DFT results

PBEsol predicts that CuGa2Sc [Cmcm] has a density of states within about 0.4 eV of the Fermi level of 0.402 states/eV per atom.
LDA predicts that a neutral Sn vacancy (site 2 of 2) in HfO8Sn3 [Immm] (supercell size: 24 atoms) has a net spin moment of the cell of 4 μB and a largest spin moment on one atom of 0.738 μB.
vdW-DF3-opt1 gives ClF3PdRb2 (110) [Amm2] (t_film = 8.9 Å) an ionization potential of 4.93 eV.
r²SCAN+D3(BJ) predicts that Ba at the Cs position in Cs2HfLi2Se4 [C222] (site fraction 1/8) (remark: doubtful: it includes the strain energy of another functional's geometry) has a substitution energy of 0.48 eV.
LDA predicts that a neutral W-on-Ru antisite defect (site 2 of 2) in Ru6VW [P-6m2] (24-atom supercell, elemental reference states) (remark: doubtful: it includes the strain energy of another functional's geometry) has a defect formation energy of 0.01 eV.
HSE12+SOC gives a slab model of the (001) surface of Ag4Zr (film thickness ~14 Å, {110}-oriented with respect to the parent cubic axes, Cd in place of the outermost Ag) a work function of 3.88 eV.
r²SCAN gives a neutral In vacancy in BaIn2Y [P4/mmm] (32-atom supercell, elemental reference states) a defect formation energy of 1.41 eV.
r²SCAN predicts that C2FeSc (100) [P4/nmm] (t_film = 9.9 Å) has a work function of 3.59 eV.
PBEsol gives a neutral Zn vacancy in LaScZn4 [F-43m] (24-atom supercell, elemental reference states) a defect formation energy of 1.42 eV.
PBEsol+DMFT gives Fe4Mn (010) [Fmmm] (t_film = 3.9 Å) a largest lasting moment of a d shell in the paramagnet of 2.055 μB and a largest instantaneous moment of a d shell of 2.543 μB.
r²SCAN gives a neutral Nb vacancy in NbO3Sr [I4/mcm] (supercell size: 30 atoms) a mean outward shift of the defect site's first shell of neighbours of 0.116 Å and a largest shift of a host atom of 0.581 Å.
MACE-MPA-0 (machine-learned potential) gives PtS8Sn2V [Cm] (remark: doubtful: it includes the strain energy of another functional's geometry) an energy of formation of -0.43 eV per atom.
r²SCAN predicts that the (010) surface of Ni3Sb2As2 [P21/c] (12.7 Å film) has a density of states within about 0.2 eV of the Fermi level of 0.572 states/eV per atom.
r²SCAN+rVV10 gives Co substituting for Ta in wolframite InTaO4 [P2/c] (1 in 4) (remark: doubtful: it includes the strain energy of another functional's geometry) a substitution energy of 9.56 eV.
WC predicts that As3Ga5NP [Imm2] (remark: doubtful: it includes the strain energy of another functional's geometry) has an energy of formation of -0.25 eV per atom.
r²SCAN predicts that Sb substituting for Te (next to 3 Ti) in TiMnTe4 [P-3m1] (1 in 16) has a density of states within about 0.4 eV of the Fermi level of 0.447 states/eV per atom, a spin polarisation near the Fermi level of 37.74 %, a net spin moment of the cell of 12.04 μB and a largest spin moment on one atom of 3.655 μB.
BLYP gives Ge2IrPt (010) [P21/m] (t_film = 7.4 Å) (remark: doubtful: it includes the strain energy of another functional's geometry) a surface energy of 0.86 J/m².
HSE06+D3(BJ) gives a 2D sheet of AsP3 [Pm] (thickness 1 layer) (remark: doubtful) an ionization potential of 6.32 eV.
HSE06 gives Sb at the Ge position (site 2 of 2) in Ge5La8Pt [I-4] (site fraction 1/10) (remark: doubtful: it includes the strain energy of another functional's geometry) a substitution energy of -0.87 eV.
MACE-MPA-0 (machine-learned potential) gives a neutral N vacancy (next to 1 Al and 5 Sc) in AlIn3N8Sc4 [Pm] (32-atom supercell, elemental reference states) a defect formation energy of 3.81 eV.
r²SCAN predicts that Cl at the Se position (site 1 of 2) in CuPd3Se6 [R3] (site fraction 1/24) has a substitution energy of -0.38 eV.
SCAN+rVV10 gives the (100) surface of Y2GaSi2 [Immm] (4.0 Å film) a density of states within about 0.2 eV of the Fermi level of 0.548 states/eV per atom.
TPSS gives a sheet of Sb4S3Te3 [P2/m] (2 layers) (remark: doubtful: the cells may differ in a second way, such as a distortion that only some of them made, so their differences needn't come from the stated change) an electron affinity of 4.83 eV.
PBEsol gives Al3Cu7 (110) [C2/m] (t_film = 3.6 Å) a mean distance to the nearest neighbour of 2.429 Å, a distance between the film's outermost nuclei of 2.129 Å and a shortest distance between two atoms of 2.424 Å.
HSE06 predicts that Cd at the Cu position in CuNO3 [R-3c] (site fraction 1/8) (remark: doubtful: it includes the strain energy of another functional's geometry) has a substitution energy of -0.09 eV.
r²SCAN gives Ag at the Zn position (next to 4 Pt and 4 Zn) in PtZn2Zr [F-43m] (site fraction 1/16) a substitution energy of 0.74 eV.
LDA gives AgAu3Sb4Sn4 [P-43m] (remark: doubtful: it includes the strain energy of another functional's geometry) an energy of mixing from AgSnSb and AuSnSb in the F-43m structure of 0.811 meV/atom.
HSE06 predicts that Se at the Te position in stannite Cu2HgSiTe4 (site fraction 1/16) (remark: doubtful: it includes the strain energy of another functional's geometry) has a substitution energy of -0.26 eV.
PBEsol predicts that HfZrTa2Sn2 [Fmm2] has a bulk modulus of 143 GPa.
r²SCAN+D3(BJ) gives a neutral Na vacancy in FrNa2S4Sb [I-42m] (supercell size: 32 atoms) a net spin moment of the cell of 1 μB and a largest spin moment on one atom of 0.089 μB.
r²SCAN gives AlCa2GaIr2 (001) [C2/c] (t_film = 8.3 Å) a density of states within about 0.2 eV of the Fermi level of 0.501 states/eV per atom.
r²SCAN gives AuCuNi2 (110) [P4mm] (t_film = 3.8 Å) (remark: doubtful: it includes the strain energy of another functional's geometry) a surface energy of 1.65 J/m².